According to HSE06 on r2SCAN geometries, a Ga atom (bonded to 4 O; 2.85 Å from the defect) at an O vacancy (charge +2; the missing O was bonded to 2 Ga and 1 Zn; nearest metals Zn at 2.1 Å, Ga at 2.4 Å, Ga at 2.6 Å, Ga at 2.9 Å and Ga at 3.2 Å) in a-Ga-Zn-O (cation ratio Ga:Zn = 5:1) (remark: such values missed their lab check; a learned potential made the glass) has a ⁷¹Ga quadrupole coupling constant (C_Q) of 24.7 MHz.
At the r2SCAN meta-GGA level, a Ga atom (bonded to 5 O; 3.81 Å from the defect) at interstitial H (charge -1; as H on metal; nearest metals Ga at 1.5 Å, Ga at 2.7 Å, Ga at 2.8 Å, Ga at 2.9 Å and Ga at 3.1 Å) in a-In-Ga-O (cation ratio In:Ga = 1:5) (remark: such values missed their lab check; a learned potential made the glass; usually not the lowest form at this charge; the sign means little, as η is near 1) shows a ⁷¹Ga quadrupole coupling constant (C_Q) of -10.9 MHz and a quadrupolar asymmetry of 1.